DFT results

According to r²SCAN+U, SnV3O9 (space group Cc) has a shear modulus of 25.7 GPa, a Young's modulus of 63.4 GPa, a negative ratio of transverse to axial strain of 0.24, a density ρ of 3.28 g/cc, a bulk modulus under hydrostatic loading of 38.2 GPa and an elastic anisotropy index Aᵁ of 0.87.
At the DFT (r2SCAN) level, MgNi7 (space group Fm-3m) shows a theoretical band gap of 0.0 eV.
According to DFT (r2SCAN), Sr2HfRuO6 (space group Fm-3m, #225) has a density of states at the Fermi level with spin-orbit coupling of 0.26 per eV per atom.
At the DFT (r2SCAN) level, CaLaMg2Sn2 (space group P-3m1, #164) shows a shear modulus of 37.3 GPa, a Young's modulus of 89.5 GPa, a negative ratio of transverse to axial strain of 0.20, a density ρ of 4.77 g/cc, a bulk modulus under hydrostatic loading of 48.1 GPa and an elastic anisotropy index Aᵁ of 0.53.
According to DFT (r2SCAN), Lu2Cr2C3 (space group C2/m, #12) has a density of electronic states at εF of 0.35 per eV per atom.
According to DFT (r2SCAN), Ti5SiSb2 (space group I4/mcm, #140) has an interband ε2 at 0.5 eV of 61, an interband ε2 at 0.75 eV of 48, an interband ε2 at 1 eV of 34, an interband ε2 at 1.25 eV of 26, an interband ε2 at 1.5 eV of 22 and an interband ε2 at 2 eV of 14.
According to DFT (r2SCAN), ZrMnNi4 (space group F-43m, #216) has a shear modulus of 90.0 GPa, a Young's modulus of 232 GPa, a negative ratio of transverse to axial strain of 0.29, a density ρ of 8.24 g/cc, a bulk modulus under hydrostatic loading of 182 GPa and an elastic anisotropy index Aᵁ of 0.10.
According to DFT (r2SCAN), Sc3Pt2Sn3 (space group P-62m, #189) has a hyperbolic spectral bandwidth Δ(ħω) of 0.00 eV and an average interband dielectric loss factor ε″ over the 800–2500 nm band of 46.
At the r²SCAN+rVV10 level, Cs6OCl4 (space group R-3c, #167) shows a number of electrons in occupied 5p states per Cs atom of 6.0, an occupied Cs 5p band centre relative to the VBM of -8.64 eV, a number of electrons in occupied 2p states per O atom of 5.5, an occupied O 2p band centre relative to the VBM of -0.06 eV, a number of electrons in occupied 3p states per Cl atom of 5.8 and an occupied Cl 3p band centre relative to the VBM of -3.30 eV.
According to DFT (r2SCAN), LiNpBe2H8 (space group P-3m1, #164) has a ΔE_hull of 12 meV/atom, a cohesive energy Ec of 3.02 eV per atom, a density ρ of 3.88 g/cc and a formation energy per atom including spin-orbit coupling of -0.318 eV per atom.
According to hybrid DFT (HSE06), Ra2ZnPoO6 (space group Fm-3m) has a theoretical band gap of 0.6 eV.
At the r²SCAN shifted to the HSE06 gap level, Sr2MnN3 (space group Cmce) shows a RI (long-wavelength limit) of 2.73, an electronic dielectric constant of 7.46, a RI at 589 nm of 3.13, a static electronic birefringence of 0.118, a birefringence at 589 nm of 0.824 and a direct optical absorption onset E_onset at 1 μm⁻¹ of 1.68 eV.
At the r²SCAN shifted to the HSE06 gap level, CsBaF3 (space group C2/c, #15) shows a RI (long-wavelength limit) of 1.48, an electronic dielectric constant of 2.19, a RI at 589 nm of 1.49, a static electronic birefringence of 0.003, a birefringence at 589 nm of 0.003 and an Abbe number of 80.
At the r²SCAN+rVV10 level, C7H7ClO4 (space group P-1) shows a Pugh's ratio B/G of 2.19, a vl of 3.72 km/s, a transverse sound velocity of 1.98 km/s, a mean sound velocity vm of 2.22 km/s, a Debye temperature of 308 K and an amorphous limit of the lattice thermal conductivity of 0.93 W m⁻¹ K⁻¹.
At the DFT (r2SCAN) level, AgZnIn2 (space group Amm2, #38) shows an interband ε2 at 0.5 eV of 75, an interband ε2 at 0.75 eV of 71, an interband ε2 at 1 eV of 65, an interband ε2 at 1.25 eV of 48, an interband ε2 at 1.5 eV of 42 and an interband ε2 at 2 eV of 19.
At the r²SCAN+U+rVV10 level, CsYMnBr6 (space group P312, #149) shows a hole effective mass in the ab plane of 6.4 mₑ and an effective mass of holes in the c direction of 12 mₑ.